BaAuAs (P6₃/mmc), valence-band holes; r²SCAN + SOC (remark: The undoped crystal's own electrons and holes change the coefficient by 10 μV/K or more up to 10²⁰ per cm³ at 300 K, up to 10²⁰ at 600 K and up to 10²⁰ at 900 K, and the second set's often at heavier doping and lower temperature too. Those values, of which some even have their sign reversed, hang on the overlap, and on giving electrons and holes the same relaxation time. r2SCAN can close a real gap); Seebeck coefficient at 300 K (doping 1e+18 per cm³): 15 μV/K; Seebeck coefficient at 300 K (doping 1e+19 per cm³): 17 μV/K; Seebeck coefficient at 300 K (doping 1e+20 per cm³): 14 μV/K; Seebeck coefficient at 300 K (doping 1e+21 per cm³): 23 μV/K
BiPtSbO₆ (P-31c), conduction-band electrons; HSE06 + SOC; highest power factor over relaxation time (300 K): 19 ×10¹⁰ W/(m K² s); highest power factor over relaxation time (600 K): 37 ×10¹⁰ W/(m K² s); highest power factor over relaxation time (900 K): 44 ×10¹⁰ W/(m K² s)
RbAgUS₃ (Cmcm); r²SCAN+rVV10; formation energy: -1.40 eV/atom
Na₃Y(CO₃)₃ (Ama2); r2SCAN; vibrational free energy (50 K): 97 meV/atom; vibrational free energy (100 K): 95 meV/atom; vibrational free energy (200 K): 86 meV/atom; vibrational free energy (298 K): 70 meV/atom; vibrational free energy (600 K): -11 meV/atom; vibrational free energy (1000 K): -168 meV/atom
Cu₂ZrSeS₂ (C2/m), valence-band holes; HSE06 + SOC; Seebeck coefficient at 600 K (doping 1e+18 per cm³): 560 μV/K; Seebeck coefficient at 600 K (doping 1e+19 per cm³): 365 μV/K; Seebeck coefficient at 600 K (doping 1e+20 per cm³): 194 μV/K; Seebeck coefficient at 600 K (doping 1e+21 per cm³): 92 μV/K
Al(SeO₄)F (C2/c); r2SCAN; strongest infrared line: 925 cm-1; strongest infrared line's intensity: 598 km/mol; total infrared intensity: 3792 km/mol; highest polar longitudinal frequency: 1017 cm-1
ZnScRhO4 (Imma); r2SCAN; electron Frohlich coupling: 1.31; electron polaron binding: 81 meV; electron polaron mass: 0.77 m_e; hole Frohlich coupling: 2.41; hole polaron binding: 152 meV; hole polaron mass: 3.3 m_e
ScIr₃Si₇ (R-3c); r2SCAN; rms displacement along one axis at 0 K (Sc): 0.050 Å; rms displacement along one axis at 0 K (Ir): 0.025 Å; rms displacement along one axis at 0 K (Si): 0.046 Å
Y₄CoCr₃O₁₂ (P-1), at 600 K; r²SCAN+U; lattice thermal conductivity (a): 4.8 W/(m K); lattice thermal conductivity (b): 4.7 W/(m K); lattice thermal conductivity (c): 4.8 W/(m K)
SrLaAsTe (R3m); HSE06; electronic permittivity: 7.90; refractive index: 2.81; birefringence: 0.153; reflectance below the gap: 0.226; electronic polarisability: 22.0 Å³ per formula unit
MgZnNI (Pnma); r2SCAN; rms displacement at 298 K (N, a): 0.094 Å; rms displacement at 298 K (N, b): 0.086 Å; rms displacement at 298 K (N, c): 0.093 Å; rms displacement at 298 K (I, a): 0.120 Å; rms displacement at 298 K (I, b): 0.107 Å; rms displacement at 298 K (I, c): 0.120 Å
Y₂GaP (Cmcm); r2SCAN; plasma energy: 2.9 eV; root mean square Fermi speed: 0.43 ×10⁶ m/s; states of both spins at Fermi level: 0.43 per eV per atom; electron phonon coupling lambda: 0.28; transport electron phonon coupling: 0.31; phonon energy below which half of the transport coupling lies: 17 meV
strontium metaniobate (SrNb₂O₆) (P-31m), O 1s; HSE06; binding energy from the valence band top: 526.17 eV
NiAs-type PtSb (P6₃/mmc); r2SCAN; rms displacement along one axis at 0 K (Pt): 0.036 Å; rms displacement along one axis at 0 K (Sb): 0.036 Å
La₂MnCuAs₂O₂ (P-4m2), at 600 K; r2SCAN; median free path (heat carriers): 10 nm; median speed (heat carriers): 2.3 km/s; median lifetime (heat carriers): 5.0 ps
LaZr₃F₁₅ (R3m), conduction-band electrons; r²SCAN + SOC (remark: The electrons are so heavy that they may hop rather than move in bands, which the calculation assumes); Seebeck coefficient at 900 K (doping 1e+18 per cm³): -862 μV/K; Seebeck coefficient at 900 K (doping 1e+19 per cm³): -663 μV/K; Seebeck coefficient at 900 K (doping 1e+20 per cm³): -465 μV/K; Seebeck coefficient at 900 K (doping 1e+21 per cm³): -265 μV/K
calciotantite (CaTa₄O₁₁), at 600 K; r2SCAN; lattice thermal conductivity (a): 1.4 W/(m K); lattice thermal conductivity (b): 1.4 W/(m K); lattice thermal conductivity (c): 2.3 W/(m K)
SrTeSe₂ (Pm); r²SCAN+rVV10 and r²SCAN (remark: signs depend on the cell's orientation); piezoelectric stress coefficient (e11): 0.07 C/m²; piezoelectric stress coefficient (e12): -0.03 C/m²; piezoelectric stress coefficient (e13): -0.02 C/m²; piezoelectric stress coefficient (e15): -0.12 C/m²; piezoelectric stress coefficient (e24): 0.70 C/m²; piezoelectric stress coefficient (e26): 0.25 C/m²
Lu₂ZrO₅ (Cmcm); r2SCAN; mean longitudinal polar phonon: 76 meV
Al2Ge2O7 (C2/c), at 600 K; r2SCAN; cubic forces at classical thermal displacements percent of harmonic: 20; four phonon percent of heat carrying phonons scattering: 16; tunnelling percent of conductivity: 15
Ba₂GaGeN (P2₁/m); HSE06 + SOC; undoped Seebeck coefficient (best conducting, 300 K): 490 μV/K; undoped Seebeck coefficient (best conducting, 600 K): 287 μV/K; undoped Seebeck coefficient (best conducting, 900 K): 211 μV/K; undoped Seebeck coefficient (second, 300 K): -391 μV/K; undoped Seebeck coefficient (second, 600 K): -268 μV/K; undoped Seebeck coefficient (second, 900 K): -231 μV/K
CoMnAlO4 (P4122); r²SCAN+U; rms displacement along one axis at 0 K (Co): 0.039 Å; rms displacement along one axis at 0 K (Mn): 0.037 Å; rms displacement along one axis at 0 K (Al): 0.043 Å; rms displacement along one axis at 0 K (O): 0.051 Å
copper(II) hexafluoroantimonate (CuSb₂F₁₂) (P-1); r²SCAN+rVV10 and HSE06; electronic permittivity: 2.20; ionic permittivity: 2.43; refractive index: 1.48; birefringence: 0.020; reflectance below the gap: 0.038; electronic polarisability: 13.0 Å³ per formula unit
Sr₂CuCl₆ (P2₁/c); r²SCAN+rVV10; rms displacement along one axis at 298 K (Sr): 0.122 Å; rms displacement along one axis at 298 K (Cu): 0.132 Å; rms displacement along one axis at 298 K (Cl): 0.131 Å